Simulation summary

When the (102) face of K4Zn2Sn12Ge9 (potassium zinc tin germanide) [P42/mmc, no. 131] is calculated with r2SCAN (remark: may be polar), the surface energy is 0.64 J m-2. When the (100) surface of ZnSi2PN5 [Cm] is calculated with r2SCAN (remark: may be polar), the surface energy is 2.28 J m-2. We ran r2SCAN on the Co4Sn6Te3S3(2-1-13) surface [R3, no. 146] (no spin) (remark: may be polar) and found that its surface energy is 0.85 J m-2. We ran r2SCAN on the (210) surface of MgPt2Be2 [P4/mbm] and found that its surface energy is 1.56 J m-2. We ran r2SCAN+rVV10 on the Be2B3C2N7(0001) surface [P1, no. 1] and found that its surface energy is 0.21 J m-2. When the (010) face of TlCu3Sc2S5 (thallium copper scandium sulfide) [Cmcm, no. 63] is calculated with r2SCAN, the surface energy is 0.43 J m-2. When the (111) face of Sc-Os-Ga compound ScOs2Ga [Fm-3m, no. 225] is calculated with r2SCAN, the surface energy is 1.63 J m-2. We ran r2SCAN on the Rb4TlZr7Ti4Nb7O42(100) surface [P1, no. 1] and found that its surface energy is 0.28 J m-2.